Simulation summary

[HSE] YInTeSe [R3m]: electronic part of the relative permittivity (ε_el) = 9.25, refr. index = 3.04, birefringence magnitude = 0.266, normal-incidence reflectance below the band gap = 0.255, electronic polarizability = 21.8 Å³ per formula unit